When Sb for Si in plane 2 (site 7, with 2 Ti and 4 Si as neighbours) at a contact of amorphous Ti0.50Si0.50 on Si, wide sample 1 is calculated with r2SCAN, the V_doped − V_undoped is 13.0 Å3, the residual ΔE after dopant removal is -1e-05 eV and the abs(ΔV) remaining after removal of the dopant is 0.14 Å3.
We ran LDA (SIESTA, on a learned potential's structure, single-ζ) on a Σ13(320) grain boundary in Mo with C for its roomy atom and S for its tight atom and found that its RA product is 0.965 fΩ m².
When O on a monolayer Os skin over an Ir interlayer on Os(0001) is calculated with the mean of r2SCAN and BEEF-vdW, the E_ads(O) at 1/4 ML is -2.59 eV, the work function at 1/4 ML relative to the clean surface is -0.04 eV and the energy of surface–subsurface layer interchange in the presence of chemisorbed O is 0.044 eV atom⁻¹.
When oxygen chemisorbed on a one-atom-thick zinc overlayer on the (0001) face of rhenium is calculated with r2SCAN (VASP, free layers: 3, k points: 16, layers: 7), the E_ads(O) at 1/4 ML is -2.22 eV and the work function at 1/4 ML relative to the clean surface is 0.49 eV.
We ran HSE06 + SOC on S for Si in plane 1 (site 1, with 4 Si as neighbours) at a contact of amorphous Ti0.50Si0.50 on Si, sample 20 and found that its E_seg (bulk → site) is -1.20 eV and its change in electron barrier height (ΔΦB,n) is -0.410 eV.
When Si hopping along O-Si⁴⁺-O at a rough Si(001)/SiO2 interface (around 8: Si-O-Si 128° and 133°) at +3.0% strain is calculated with r2SCAN (VASP, on a learned potential's structure), the form. energy w.r.t. the atom in c-Si is 2.32 eV.
We ran r2SCAN (CP2K, on a learned potential's structure, mesh ang: 28, transmission mesh ang: 130) on a Ru (21-30) GB with S segregated to interstitial site 1 and O to interstitial site 3 and found that its RA product is 1.131 fΩ m².
When a Σ13(510) grain boundary in Cu with C at interstitial site 1, O at the roomy substitutional site and a vacancy at the tight site is calculated with r2SCAN (our DFT code, on a learned potential's structure, coarse mesh, cutoff ev: 700), the segregation energy normalised per defect is -0.86 eV.
When O/Al(111) at +2% strain is calculated with the mean of r2SCAN and BEEF-vdW, the E_ads(O) at 1/4 ML is -4.50 eV, the E_ads(O) from 1/4 to 1/2 ML is -4.96 eV, the incremental adsorption energy of O from 1/2 to 1 ML coverage is -5.21 eV, the work function at 1/4 ML relative to the clean surface is -0.12 eV, the perpendicular O vibrational frequency at 1/4 ML is 372 cm⁻¹ and the energy of surface–subsurface layer interchange in the presence of chemisorbed O is 0.00 eV atom⁻¹.
When O on Ta(110) exposed to 30 L O2 at 400 K is calculated with kinetic Monte Carlo on BEEF-vdW (VASP), the oxygen coverage θO is 0.98 ML.
We ran the mean of r2SCAN and BEEF-vdW on O on Rh(111) exposed to 300 L O2 at 600 K (remark: a bulk oxide is more stable) and found that its differential O adsorption energy at the final coverage is -0.93 eV and its mean adsorption energy of oxygen is -1.64 eV.
When the SiCl2 + H3Ge–Br insertion reaction is calculated with CCSD(T) at the basis limit, the insertion activation energy ΔE‡ is 39.82 kJ/mol and the reaction energy ΔE is -175.09 kJ/mol.
When the Ru (20-21) grain boundary with O at interstitial site 1 is calculated with r2SCAN (our DFT code, on a learned potential's structure, mesh ang: 28, transmission mesh ang: 180), the RA product is 0.794 fΩ m².
When a-Ti0.50(Si,Ge)0.50/Si0.5Ge0.5 (contact sample 6, dopant: As on Ge, plane 4, site 3, NN: 1 Ge, 3 Si) is calculated with HSE06 + SOC, the E_seg (bulk → site) is -0.66 eV and the change in electron barrier height (ΔΦB,n) is -0.650 eV.
When the Σ13(510) Cu GB (variant 2) with O_i in cavity 2 is calculated with PET-MAD (a learned potential, grain ang: 18, relaxed ang: 12), the segregation energy normalised per defect is -0.99 eV, the grain boundary energy is 0.55 J m-2 and the grain boundary expansion is 0.539 Å.
When the -0.5%-strained Tc(1 ML)/Au(111) surface with adsorbed oxygen is calculated with PET-MAD (a learned potential), the E_ads(O) at 1/4 ML is -5.93 eV, the E_ads(O) from 1/4 to 1/2 ML is -4.33 eV, the incremental adsorption energy of O from 1/2 to 1 ML coverage is -3.92 eV and the perpendicular O vibrational frequency at 1/4 ML is 558 cm⁻¹.
When a (10-13) ruthenium grain boundary with the atom at the spacious site removed is calculated with PET-MAD (a learned potential, grain ang: 18, relaxed ang: 12), the segregation energy normalised per defect is 0.335 eV, the grain boundary energy is 2.49 J m-2 and the grain boundary expansion is 0.668 Å.
We ran r2SCAN on a-Ti0.62(Si,Ge)0.38/Si0.5Ge0.5 contact sample #1 with Si-site P (plane 1, site #3, neighbors 2 × Ti, 1 × Ge, 2 × Si) and found that its V_doped − V_undoped is -1.94 Å3, its residual ΔE after dopant removal is -6e-05 eV and its abs(ΔV) remaining after removal of the dopant is 0.022 Å3.
We ran r2SCAN on a Σ = 13 (510) molybdenum grain boundary with O inserted into interstice 1 and found that its segregation energy normalised per defect is -2.24 eV and its grain boundary expansion is 0.315 Å.
When the Si0.5Ge0.5/amorphous Ti0.50(Si,Ge)0.50 interface (sample 13) with B in place of Si at site 1 of layer 2 (neighboring atoms: 1 Ge and 3 Si) is calculated with r2SCAN (our DFT code, on VASP's structure), the E_seg (bulk → site) is -0.19 eV and the change in electron barrier height (ΔΦB,n) is 0.130 eV.
When As for Si in plane 2 (site 2, with 1 Zr and 4 Si as neighbours) at a contact of amorphous Zr0.50Si0.50 on Si, sample 2 is calculated with r2SCAN, the V_doped − V_undoped is 1.74 Å3, the residual ΔE after dopant removal is 0.0014 eV and the abs(ΔV) remaining after removal of the dopant is 0.053 Å3.
When the Si0.5Ge0.5/amorphous Ti0.62(Si,Ge)0.38 interface (sample 1) with C in place of Si at site 2 of layer 3 (neighboring atoms: 2 Ge and 2 Si) is calculated with r2SCAN (VASP, unrelaxed, k points: 4), the E_seg (bulk → site) is -0.12 eV and the change in electron barrier height (ΔΦB,n) is 0.05 eV.
We ran r2SCAN (CP2K, on a learned potential's structure, mesh ang: 28, transmission mesh ang: 130) on a Σ13(510) Cu grain boundary with C substituted at the tight site and found that its RA product is 0.383 fΩ m².
When S hopping along Si⁰-Si²⁺-O at a Si(001)/SiO2 interface, model B (entry 45: Si-Si 2.33 Å, Si-O-Si 149°) is calculated with r2SCAN (VASP, on a learned potential's structure, repeats: 2x2x1), the hopping barrier is 2.83 eV.